DFT results

Within GGA-PBEsol, LiH₃N₃C₃O₃Cl in R3m is found to have an elastic tensor component C33 of 17.84 GPa, an elastic tensor component C44 of 1.77 GPa and a ν_VRH of 0.370.